Calculated properties

* Lu2ZnGe2 (Immm): HSE E_f -0.66 eV per atom
* SrGeTe2 (P4/mmm): PET-OMAD-S (machine-learned potential) C44 9.45 GPa, Hill-averaged Poisson ratio 0.257, longitudinal wave speed c_L in a polycrystal 3.422 km s⁻¹, aggregate shear-wave velocity V_S 1.956 km s⁻¹, Θ_D (elastic) 205.0 K